SrGeV₂O₈ (space group C2/m) by r2SCAN -> frequency of the lowest Γ-point optical mode (negative values denote imaginary frequencies) 50.13 cm⁻¹, average ε∞ 3.600, n_avg (long-wavelength limit, mean over directions) 1.897
Au₃CuAg₂ (space group C2/m), +1.5% axial strain in the [010] direction by EAM (force field) -> frequency of the lowest Γ-point optical mode (negative values denote imaginary frequencies) 70.74 cm⁻¹
RbNaCdSe₂ (space group I4̄m2) by PBEsol -> frequency of the lowest Γ-point optical mode (negative values denote imaginary frequencies) 42.01 cm⁻¹
Ge₃Sn (space group R3̄m) by PBEsol (remark: metallic, and in good metals electrons carry most of the heat; the lattice part leaves out scattering by electrons, so may be too high) -> frequency of the lowest Γ-point optical mode (negative values denote imaginary frequencies) 36.63 cm⁻¹, average lattice thermal conductivity at room temperature 18.11 W m⁻¹ K⁻¹, lattice thermal conductivity perpendicular to the c axis at room temperature 19.81 W m⁻¹ K⁻¹, κL,c(300 K) 14.72 W m⁻¹ K⁻¹, average lattice thermal conductivity of the isotopically pure crystal at room temperature 19.54 W m⁻¹ K⁻¹
TiNH (space group F4̄3m), under +3% shear between [001] and [110] by PBEsol -> frequency of the lowest Γ-point optical mode (negative values denote imaginary frequencies) 179.0 cm⁻¹
HgIn₄P₄Se (space group R3m) by PBEsol -> frequency of the lowest Γ-point optical mode (negative values denote imaginary frequencies) 22.66 cm⁻¹
ScAgGa (space group P-6m2), -0.75% uniaxial strain along [1-100] by PET-MAD-S 1.6 (machine-learned potential) -> frequency of the lowest Γ-point optical mode (negative values denote imaginary frequencies) 73.85 cm⁻¹
CdHe2TiF6 (space group Fm-3m) by PBEsol -> frequency of the lowest Γ-point optical mode (negative values denote imaginary frequencies) 35.49 cm⁻¹, average ε∞ 2.416, n_avg (long-wavelength limit, mean over directions) 1.554, birefringence Δn (ne − no) 0.000
SrCuSi₃ (space group I4mm) by MACE-MPA-0 (machine-learned potential) -> frequency of the lowest Γ-point optical mode (negative values denote imaginary frequencies) 121.1 cm⁻¹
SrGaAlSe₄ (space group P4/nbm) by PBEsol -> frequency of the lowest Γ-point optical mode (negative values denote imaginary frequencies) 48.07 cm⁻¹, average ε∞ 6.419, n_avg (long-wavelength limit, mean over directions) 2.534, birefringence Δn (ne − no) 0.299
Sr₂Nb₂S₇ (space group Cmc2₁) by MACE-MPA-0 (machine-learned potential) (remark: doubtful: it relaxed to a cell whose proportions differ from the given one's by over 8%) -> frequency of the lowest Γ-point optical mode (negative values denote imaginary frequencies) 26.54 cm⁻¹
Sn₂SiS₂Se₄ (space group P3m1) by r2SCAN+D3(BJ) -> frequency of the lowest Γ-point optical mode (negative values denote imaginary frequencies) 19.09 cm⁻¹